First-principles data

Q: What does rev-vdW-DF2//r²SCAN+rVV10 give for AlMe3 adsorbed on GaAs(100)-(2×2), ending in As dimers with one H each (coverage 0.78 per nm², intact) (remark: not checked against measurements; counts from the monomer, though the vapour can be largely dimers)?
A: The adsorption energy (negative if bound) is -0.76 eV.

Q: What does r²SCAN+rVV10 give for pyridine adsorbed on bare NiAl(110) (coverage 1.08 per nm², intact) (remark: this method missed its lab check)?
A: The adsorption energy (negative if bound) is -1.13 eV.

Task: estimate the rev-vdW-DF2//r²SCAN+rVV10 result for Sn(NMe2)4 adsorbed on a free monolayer of MoS2, with one top S in 16 missing (coverage 0.72 per nm², intact) (remark: not checked against measurements).
Answer: adsorption energy (negative if bound) -0.76 eV

Task: estimate the r²SCAN+rVV10 result for Si(OEt)4 adsorbed on β-Si3N4(0001) with 6.0 OH and 6.0 NH per nm² (coverage 0.67 per nm², intact) (remark: not checked against measurements; the surface is metastable, as it has a lower form).
Answer: adsorption energy (negative if bound) -1.17 eV

Task: estimate the rev-vdW-DF2 result for surface-bound HN(CH3)2 on (210)-oriented TiSi (silicon termination, axial lengths b < c < a) (remark: this method missed its lab check).
Answer: adsorption energy (negative if bound) -1.41 eV and formation energy (against CH4(g), NH3(g) and H2(g)) 0.48 eV

Task: estimate the r²SCAN+rVV10 result for tricarbonyl(2,3-dimethylbutadiene)ruthenium adsorbed on Ru(0001), with a quarter layer of O in hcp hollows (2×2) (coverage 0.99 per nm², intact) (remark: not checked against measurements; at best metastable, as a reacted form is lower in r2SCAN+rVV10).
Answer: adsorption energy (negative if bound) -3.73 eV

Q: What does HSE06-D3//r²SCAN+rVV10 give for SiH2(NEt2)2 adsorbed on bare α-quartz SiO2(0001), closed by siloxane bridges (coverage 0.70 per nm², intact) (remark: not checked against measurements)?
A: The adsorption energy (negative if bound) is -0.71 eV.

Task: estimate the rev-vdW-DF2//r²SCAN+rVV10 result for acetic acid adsorbed on hydroxylated bixbyite Y2O3(111), with 3.1 bridging OH per nm² (coverage 0.52 per nm², intact) (remark: not checked against measurements; at best metastable, as a reacted form is lower in r2SCAN+rVV10).
Answer: adsorption energy (negative if bound) -1.22 eV

Q: What does r²SCAN+rVV10//rev-vdW-DF2 give for Ru(tmm)(CO)3 adsorbed on Al-terminated RuAl(100) precovered with 14.9 Al per nm² (1.61 nm² cell, tmm: trimethylenemethane) (remark: the same calculation in rev-vdW-DF2 missed its lab check on clean surfaces; the surface itself rearranges; an adsorbed state may be short-lived; the layer is metastable)?
A: The adsorption energy (negative if bound) is -2.02 eV.

Q: What does r²SCAN+rVV10//rev-vdW-DF2 give for CH3NH2 adsorbed on RhSi(011) (MnP type, b < a < c setting) with Si termination (remark: the same calculation in rev-vdW-DF2 missed its lab check)?
A: The adsorption energy (negative if bound) is -1.62 eV and the formation energy (against CH4(g), NH3(g) and H2(g)) is -0.47 eV.

Task: estimate the rev-vdW-DF2//r²SCAN+rVV10 result for bare m-HfO2(-111) with adsorbed XeF2 (coverage 0.76 per nm², intact) (remark: not checked against measurements; at best metastable, as a reacted form is lower in r2SCAN+rVV10).
Answer: adsorption energy (negative if bound) -0.79 eV

Q: What does optB88-vdW//rev-vdW-DF2 give for c-CH(CH3)CH2CH2CH2CH2/Ir(211) (remark: the same calculation in rev-vdW-DF2 missed its lab check)?
A: The adsorption energy (negative if bound) is -0.95 eV and the formation energy (against CH4(g) and H2(g)) is 3.07 eV.

Q: What does rev-vdW-DF2//r²SCAN+rVV10 give for EtSH adsorbed on Si(111), with one H on each top Si atom (coverage 0.87 per nm², intact) (remark: not checked against measurements)?
A: The adsorption energy (negative if bound) is -0.26 eV.

Q: What does RPBE//rev-vdW-DF2 give for CH3F adsorbed on Co/Si-terminated CoSi(100) (remark: the same calculation in rev-vdW-DF2 missed its lab check)?
A: The adsorption energy (negative if bound) is 0.06 eV and the formation energy (against CH4(g), HF(g) and H2(g)) is 1.27 eV.

Task: estimate the CCSD(T)-corrected RPA+rSE//r²SCAN+rVV10 result for SiH4 on 4H-SiC(0001) terminated by one OH group per surface Si atom (coverage 1.02 per nm², intact) (remark: not checked against measurements; an idealized termination).
Answer: adsorption energy (negative if bound) -0.18 eV

Q: What does r²SCAN+rVV10 give for HfI4 on bare NiSi(010), Miller indices referred to the Pnma cell with b as the short axis (coverage 0.89 per nm², intact) (remark: not checked against measurements; partly dissociated, with a bond stretched by over 18%; the thin slab distorts; the surface is metastable, as it has a lower form; at best metastable, as a reacted form is lower in r2SCAN+rVV10)?
A: The adsorption energy (negative if bound) is -2.99 eV.

Q: What does r²SCAN+rVV10//rev-vdW-DF2 give for WF4 adsorbed on Si-terminated tetragonal WSi2(112) (remark: the same calculation in rev-vdW-DF2 missed its lab check; some starts fell apart, so it may be short-lived)?
A: The adsorption energy (negative if bound) is -2.77 eV and the formation energy (against W(s), HF(g) and H2(g)) is -2.49 eV.

Q: What does RPBE//rev-vdW-DF2 give for N2H4 on Mo(110) with preadsorbed ethylbenzene (1.7 molecules/nm²) (1.75 nm² cell, PhEt: ethylbenzene) (remark: the same calculation in rev-vdW-DF2 missed its lab check on clean surfaces; the search may have missed a lower arrangement of the layer)?
A: The adsorption energy (negative if bound) is -0.26 eV.

Q: What does optB88-vdW//rev-vdW-DF2 give for ScCp3 adsorbed on Al/Sc-terminated Al3Sc(111) (remark: the same calculation in rev-vdW-DF2 missed its lab check)?
A: The adsorption energy (negative if bound) is -1.51 eV and the formation energy (against Sc(s), CH4(g) and H2(g)) is 12.99 eV.

Q: What does RPBE-D3//r²SCAN+rVV10 give for atomic N on H/Ge(100)-(2×1) with a single H bonded to every dimer atom (coverage 0.78 per nm²) (remark: not checked against measurements; at best metastable, as a reacted form is lower in r2SCAN+rVV10; a bond of the surface opens)?
A: The adsorption energy (negative if bound) is -3.43 eV and the adsorption energy (against half a free N2 molecule) is 1.63 eV.

Q: What does r²SCAN+rVV10//rev-vdW-DF2 give for CH3CH2NHCH3 on Rh(111) (remark: the same calculation in rev-vdW-DF2 missed its lab check; the slab's lower magnetic state isn't used)?
A: The adsorption energy (negative if bound) is -1.66 eV and the formation energy (against CH4(g), NH3(g) and H2(g)) is 1.08 eV.

Q: What does rev-vdW-DF2 give for tricarbonyl(1,3-cyclohexadiene)ruthenium adsorbed on bare TiN(100) (coverage 0.86 per nm², intact) (remark: the same calculation in r2SCAN+rVV10 missed its lab check)?
A: The adsorption energy (negative if bound) is -1.11 eV.

Q: What does ωB97M-V//r²SCAN+rVV10 give for W(CO)6 adsorbed on bare Cu2O(111) (coverage 0.81 per nm², intact) (remark: not checked against measurements; the surface is metastable, as it has a lower form; a bond of the surface opens)?
A: The adsorption energy (negative if bound) is -1.34 eV.

Task: estimate the RPBE//rev-vdW-DF2 result for SiCl4 on Co(0001) (remark: the same calculation in rev-vdW-DF2 missed its lab check).
Answer: adsorption energy (negative if bound) 0.33 eV and formation energy (against HCl(g), SiH4(g) and H2(g)) -2.42 eV

Q: What does r²SCAN+rVV10 give for ZrCl4 on a hydroxylated hexagonal La2O3(0001) slab with 10.0 surface OH per nm² (coverage 0.83 per nm², intact) (remark: not checked against measurements; one of several forms of this termination; the surface is metastable, as it has a lower form; a bond of the surface opens)?
A: The adsorption energy (negative if bound) is -3.88 eV.

Q: What does rev-vdW-DF2//r²SCAN+rVV10 give for Si(OEt)4 adsorbed on amorphous InGaZnO4 with 6.9 OH per nm² (coverage 0.86 per nm², intact) (remark: not checked against measurements; partly dissociated, with a bond stretched by over 18%; one small patch, and a learned potential made the glass; the surface is metastable, as it has a lower form; a bond of the surface opens)?
A: The adsorption energy (negative if bound) is -1.41 eV.

Task: estimate the rev-vdW-DF2//r²SCAN+rVV10 result for atomic F adsorbed on bare α-Al2O3(1-102) (coverage 0.82 per nm²) (remark: not checked against measurements; the gap nearly closes, so it's sensitive to the cell and method).
Answer: adsorption energy (negative if bound) -3.24 eV and adsorption energy (against half a free F2 molecule) -2.07 eV

Q: What does ωB97M-V//r²SCAN+rVV10 give for GaEt3 adsorbed on hydroxylated wurtzite ZnO(10-10), with 3.0 terminal OH, 3.0 bridging OH and 3.0 H2O per nm² (coverage 0.75 per nm², intact) (remark: not checked against measurements)?
A: The adsorption energy (negative if bound) is -1.25 eV.

Task: estimate the RPBE//rev-vdW-DF2 result for MoO2Br adsorbed on (112)-oriented, Si-terminated tetragonal MoSi2 after prior adsorption of 12.1 O atoms/nm² (1.24 nm² cell) (remark: the same calculation in rev-vdW-DF2 missed its lab check on clean surfaces; the surface itself rearranges; the layer has a lower arrangement that the search missed; may include a further rebuilding of the surface).
Answer: adsorption energy (negative if bound) -1.27 eV and change in adsorption energy from the clean surface (positive if weaker) 2.34 eV

Q: What does RPA@PBEsol//r²SCAN+rVV10 give for PH3 adsorbed on the clean Cu(111) surface (coverage 1.14 per nm², intact) (remark: not checked against measurements)?
A: The adsorption energy (negative if bound) is -0.64 eV.

Q: What does rev-vdW-DF2//r²SCAN+rVV10 give for OH adsorbed on hydroxylated rutile SnO2(110), with 4.7 terminal OH and 4.7 bridging OH per nm² (coverage 0.78 per nm², intact) (remark: not checked against measurements; depends on the slab's thickness; at best metastable, as a reacted form is lower in r2SCAN+rVV10)?
A: The adsorption energy (negative if bound) is -0.67 eV.

Task: estimate the rev-vdW-DF2 result for adsorbed SiCl3F on Si-terminated Mo3Si(110) (remark: this method missed its lab check).
Answer: adsorption energy (negative if bound) -0.41 eV and formation energy (against HF(g), SiH4(g), HCl(g) and H2(g)) -4.05 eV